## orthorhombic IrNi2Au in Pmmm, No. 47
DFT (PBE) results
longest distance from Ir to its first shell of neighbours: 2.791 Å